Calculated properties

DFT (r2SCAN) gives AgLa₂As in Cmcm a lattice constant a of 4.201 Å, a lattice constant b of 19.48 Å, a lattice constant c of 5.918 Å, a density of 6.316 g/cm³, a mean distance to the nearest neighbour of 3.012 Å and a shortest distance between two atoms of 2.963 Å.
DFT-PBEsol gives substitutional N on the O site in strontium zinc oxide (SrZnO₂) in P3₁21 (substituted fraction x = 1/18) a substitution energy of 4.91 eV.
DFT-PBEsol predicts that a (001) slab of ThPo₂Br₂ in C2/m (6.7 Å slab) has a computed smallest direct gap of 1.017 eV.
r²SCAN+SOC predicts that Pt substituting for Ir (site 1 of 2) in Ti2MnIr2NiAl2 in P-4m2 (1 in 8) has a density of states within about 0.4 eV of the Fermi level of 0.378 states/eV per atom.
r²SCAN-L gives Ba2Sr2SiGe in P-4m2 (remark: doubtful: it includes the strain energy of another functional's geometry) an energy of mixing from BaSrSi and BaSrGe in the F-43m structure of -0.157 meV/atom.
DFT-PBEsol gives Ni₅Pd₂CoFe in Cm an energy of mixing from Co2Pd2Ni5 and Fe2Pd2Ni5 in the C2/m structure of -2.045 meV/atom, a Poisson's ratio (Hill average) of 0.311, a longitudinal speed of sound in a polycrystal of 5.853 km/s, a transverse speed of sound in a polycrystal of 3.066 km/s and an elastic Debye temperature of 452.1 K.
DFT (r2SCAN) gives Au substituting for Pt (12-fold site) in Ti5Pt3 in P-4m2 (1 in 12) a lattice constant a of 4.969 Å, a lattice constant c of 5.072 Å, a mean distance from the doped site to its 12 nearest neighbours of 2.829 Å and a change in volume per atom of 0.479 %.
DFT (r2SCAN) predicts that a neutral vacancy on the N sublattice in Al₂InBN₄ in P-42m (32-atom cell, μi = μi(pure element)) has a formation energy of 2.74 eV.
HISS predicts that substitutional Ta on the Nb site in NiCo₄Nb in F-43m (substituted fraction x = 1/4) has a density of states within about 0.4 eV of the Fermi level of 0.252 states/eV per atom, a spin polarisation near the Fermi level of 17.71 %, a net spin moment of the cell of 28.01 μB and a largest spin moment on one atom of 1.918 μB.
r²SCAN+rVV10 predicts that a (100) slab of CrNa₂KO₄ in I-42m (5.7 Å slab) has an electron affinity of 3.21 eV.
BLYP gives a (010) slab of FeMnSc₂CGe₂ in Cm (7.3 Å slab) a work function of 3.52 eV.
DFT (r2SCAN) gives Bi substituting for Ge (site 2 of 8) in Ge2Si in P1 (1 in 16) a lattice constant a of 4.024 Å, a lattice constant b of 6.523 Å, a lattice constant c of 10.50 Å, a mean distance from the doped site to its 4 nearest neighbours of 2.677 Å and a change in volume per atom of 3.505 %.
hybrid DFT (HSE06) predicts that a (110) slab of Pd₂ZrLa in P4/mmm (4.7 Å slab) has a density of states within about 0.2 eV of the Fermi level of 0.585 states/eV per atom.
DFT-PBEsol predicts that a neutral Sn vacancy in Cd2SnGeAs4 in I-42m (32-atom cell) has a density of states within about 0.4 eV of the Fermi level of 0.371 states/eV per atom.
r²SCAN+SOC predicts that La substituting for Ba in Ba2Pt3ZnSi4 in C222 (1 in 6) (remark: doubtful: it includes the strain energy of another functional's geometry) has a substitution energy of -1.61 eV.
PBE0 predicts that CCdTS (Cu₂CdSnS₄) in Pmn2₁ (remark: doubtful) has a computed widest gap near the Fermi level of 1.947 eV. When Cu2CdSnS4 (stannite, I-42m) is measured, the band gap is 1.29 eV (direct).
hybrid DFT (HSE06) gives the (001) surface of Np2Se5 in P42/nmc (10.3 Å film) a computed band gap of 0.00 eV.
DFT-PBEsol predicts that Bi₂SnBa₂ in Immm has a density of states within about 0.2 eV of the Fermi level of 0.517 states/eV per atom.
SevenNet-l3i5 (machine-learned potential) predicts that Pd substituting for Zr in ZrB2 in P-3m1 (1 in 18) has a substitution energy of 3.70 eV.
HSE12 gives Rh₃La₂Ge in R-3m a density of states within about 0.4 eV of the Fermi level of 0.359 states/eV per atom.
DFT (r2SCAN) gives a (001) slab of Pd₂Te in I4/mmm (12.3 Å slab) a density of states within about 0.2 eV of the Fermi level of 0.539 states/eV per atom.
DFT-PBEsol gives substitutional In on the Sb site in CuSc₄C₂Sb in P-6m2 (substituted fraction x = 1/4) a density of states within about 0.4 eV of the Fermi level of 0.491 states/eV per atom.
DFT (r2SCAN) gives Sn₇NbIr₄ in Amm2 (middle dopant–dopant configuration) (remark: doubtful) an interaction energy of the pair (negative for attraction) of 0.197 eV.
PBEsol+U predicts that substitutional Mo on the Zn site in stannite CZGS in I-42m (substituted fraction x = 1/5) has a net spin moment of the cell of 1.986 μB and a largest spin moment on one atom of 1.057 μB.